First-principles data

[r2SCAN with HSE06 band edges] CuSe2 on H-terminated diamond(001) (remark: this method failed its lab check): electron barrier = 4.88 eV, hole barrier = 0.41 eV
[r2SCAN with hybrid band edges] interface between a-Al0.8P0.2O1.7 and GaN (remark: a learned potential made the glass; this method failed a lab check: barrier for electrons): electron barrier = 3.416 eV
[r2SCAN+rVV10 with HSE06 band edges] K(110)/GaGeTe(0001) (remark: this method failed a lab check: a barrier's change between two metals on one substrate): electron barrier = 0.06 eV, hole barrier = 0.75 eV
[r2SCAN] O_i at the C54-TiSi2(311)/Si(111) interface, 1.3×10¹⁴ cm⁻² (remark: an idealized interface; this method failed its lab check): electron barrier = 0.23 eV, hole barrier = 0.55 eV
[r2SCAN+rVV10 with HSE06 band edges] Zr(0001)/CuInSe2(101) (remark: this method failed a lab check: a barrier's change between two metals on one substrate): electron barrier = 0.27 eV, hole barrier = 0.48 eV
[r2SCAN+rVV10 with HSE06 band edges] film of Ca(111) on HfO2(101) (tetragonal zirconia structure): electron barrier = 1.22 eV
[r2SCAN with HSE06 band edges] Pd2B on BP(110) (remark: this method failed its lab check): electron barrier = 1.11 eV, hole barrier = 0.84 eV
[r2SCAN+rVV10 with HSE06 band edges] YMg(110)/trigonal SiO2(10-10) (remark: this method failed a lab check: a barrier's change between two metals on one substrate): electron barrier = 2.50 eV, hole barrier = 5.37 eV